Computed values

- WAs [No. 63]: GGA-PBEsol formation energy 0.11 eV/atom
- Ba2FeF6 [I4/mmm], spins ferromagnetic: vdW-DF-cx (remark: doubtful: it includes the strain energy of another functional's geometry) formation energy -3.41 eV/atom
- Ti8Mn3Ag [P4/mmm]: HSE (remark: doubtful: it includes the strain energy of another functional's geometry) formation energy 0.24 eV/atom
- TlHgSbBr6 [P312]: PET-OMAD-S (machine-learned potential) formation energy -0.71 eV/atom
- LaRuC2 [Amm2]: PET-OMAD-S (machine-learned potential) formation energy -0.13 eV/atom
- YCuPbS3 [No. 11]: SG4 formation energy -1.12 eV/atom
- CrHg3 [No. 139]: WC (remark: not the ground state; doubtful: it includes the strain energy of another functional's geometry) formation energy 0.09 eV/atom
- UBi2O6 [No. 164]: MACE-MPA-0 (machine-learned potential) formation energy -2.23 eV/atom
- Hf4Mn [No. 87]: LDA (remark: doubtful: it includes the strain energy of another functional's geometry) formation energy -0.03 eV/atom
- Co2NiPt2 [No. 160]: LDA (remark: doubtful: it includes the strain energy of another functional's geometry) formation energy 0.18 eV/atom
- Pb5ZnS3Te3 [No. 156]: WC formation energy -0.39 eV/atom
- Si3C2 [No. 119]: r²SCAN (remark: doubtful: it includes the strain energy of another functional's geometry) formation energy 0.68 eV/atom
- GdCuAl4Ge2 [No. 166]: HSE formation energy -0.38 eV/atom
- RuCo3CuAl3 [No. 99]: MACE-MPA-0 (machine-learned potential) formation energy -0.28 eV/atom
- NbAu3Zn2 [P4/mmm]: r²SCAN formation energy -0.21 eV/atom
- CeSc2In3 [No. 123]: GGA-PBEsol formation energy -0.45 eV/atom
- HfTaSi2C4 [No. 156]: PET-OMat-S (machine-learned potential) formation energy -0.06 eV/atom
- ordered In0.6Ga0.4N [No. 12]: PBEsol+D3(BJ) (remark: doubtful: it includes the strain energy of another functional's geometry) formation energy -0.22 eV/atom
- RaCaScBiO6 [No. 216]: GGA-PBEsol formation energy -2.41 eV/atom
- Pd2Al3 [P63/mmc]: PET-OMAD-S (machine-learned potential) formation energy -0.55 eV/atom
- HfRh4Ag2Si [P4/mmm]: HSE formation energy -0.52 eV/atom
- YIrGe2 [No. 63]: HSE formation energy -0.86 eV/atom
- CdN4H8Cl2 [C2/m]: GGA-PBEsol formation energy -0.45 eV/atom
- RbMg4Sb3 [P4/mmm]: LDA formation energy -0.47 eV/atom
- Pd2Cu7Sn3 [Imm2]: MACE-MPA-0 (machine-learned potential) formation energy -0.13 eV/atom
- NbCo2Si [No. 225]: SevenNet-0 (machine-learned potential) formation energy -0.41 eV/atom
- CaYPTe [No. 160]: HSE formation energy -1.73 eV/atom
- Li2InGaSe4 [I-42m]: LDA formation energy -0.78 eV/atom
- NiAgIr6 [No. 123]: optB88-vdW formation energy 0.27 eV/atom
- BaYCu2Sn2 [No. 164]: SCAN (remark: doubtful: it includes the strain energy of another functional's geometry) formation energy -0.64 eV/atom
- PtCo2Ge2 [No. 127]: GGA-PBEsol formation energy -0.23 eV/atom
- Ti5CrSn2O [No. 8]: SOGGA (remark: doubtful: it includes the strain energy of another functional's geometry) formation energy -0.85 eV/atom